Computed values

According to binary-encounter-Bethe (BEB) theory on G0W0 levels//ωB97X-D3(BJ), gaseous LuI3 (name: lutetium triiodide) (remark: not checked against measurements) has a total electron-impact ionization cross section at the peak of 20.5 Å² and a peak position of the electron-impact ionization cross section of 56 eV.
According to G0W0@ωB97X-D3(BJ)//ωB97X-D3(BJ), gaseous MoCl(PMe3) (name: chloro(trimethylphosphine)molybdenum) (remark: not checked against measurements) has a BE of occupied level 7 (levels counted from the highest, degeneracies grouped) of 10.4 eV, a BE of occupied level 8 (levels counted from the highest, degeneracies grouped) of 11.2 eV, a BE of occupied level 9 (levels counted from the highest, degeneracies grouped) of 11.8 eV, a BE of occupied level 10 (levels counted from the highest, degeneracies grouped) of 12.7 eV, a BE of occupied level 11 (levels counted from the highest, degeneracies grouped) of 14.5 eV and a BE of occupied level 12 (levels counted from the highest, degeneracies grouped) of 14.9 eV.
At the DFT (r2SCAN) level, interstitial B ($\mathrm{B_{i}}$) in tantalum nitride (TaN) [#189] (lowest-energy site, kick-out configuration with B on the N site, B coordinated by 1 N, host N displaced from lattice sites) shows a lowest of the three local vibrational mode energies of B (host atoms fixed) of 71 meV, a ħω_2 of B in the frozen host (ω$_1$ ≤ ω$_2$ ≤ ω$_3$) of 95 meV and a ħω_max of the three B modes (fixed host) of 102 meV.
According to r²SCAN molecular dynamics, one impact of a neutral 25 eV Ar atom on β-Si3N4(0001) with 6.0 NH2 and 6.0 NH per nm², after 6.0 exchanges per nm² of NH2 for Cl (incident along the normal, on a line that passes 0.08 Å from H 0.7 Å above the top and 0.49 Å from N 0.1 Å below the top, slab at 0 K, depths below the host's highest atom, negative above it) (remark: one trajectory, not a mean) has an E$_{kin}$ of the slab at 1.2 fs of 0.00 eV, an E$_{kin}$ of the slab at 7.1 fs of 0.00 eV, an E$_{kin}$ of the slab at 13 fs of 0.00 eV, an E$_{kin}$ of the slab at 19 fs of 0.04 eV, an E$_{kin}$ of the slab at 25.1 fs of 0.49 eV and an E$_{kin}$ of the slab at 32.7 fs of 3.78 eV.
According to r²SCAN+rVV10, an individual Sb atom on an uncovered RuAl(110) substrate (no chemical reaction with the support) (remark: this method missed its lab check; the program warned about an electronic state; the slab's magnetism may be an artefact) has a −E$_{ads}$, relative to the free atom (positive for stable adsorption) of 4.35 eV.
According to r²SCAN+rVV10, the band of the antisymmetric Mo-Cl stretch of Cl bonded to Mo (the lower in wavenumber of 2 such; one mode per cell) at the reacting site after the step O-MoCl4* + SiH4 → O-MoHCl3* + SiH3Cl (earlier: MoCl5 binds at O-H and loses Cl as HCl) on α-cristobalite SiO2(101) with 4.9 single silanols per nm² (1.6 nm² cell) (remark: noisy force constants; the product may have lower forms) has a Cartesian interatomic force constant along the bond of 11.7 eV/Å².
According to transition-state theory on PBEsol with r²SCAN+rVV10's prefactor, a single Hf adatom on monolayer h-BN (remark: the same calculation in r2SCAN+rVV10 missed its lab check on barriers) has a k$_{hop}$ per path along the easiest direction (T = 25 °C) of 1.3e+09 s⁻¹, a k$_{hop}$ per path along the easiest direction (T = 100 °C) of 5.6e+09 s⁻¹, a k$_{hop}$ per path along the easiest direction (T = 250 °C) of 3.1e+10 s⁻¹ and a k$_{hop}$ per path along the easiest direction (T = 400 °C) of 8e+10 s⁻¹.
According to RPBE on r²SCAN geometries, Al_i in amorphous Ru$_{37}$Ta$_{37}$N$_{26}$ (seeded in the largest open-volume sites and relaxed, site-averaged) (remark: not checked against measurements; a learned potential made the glass) has an insertion energy relative to bulk Al of 0.14 eV.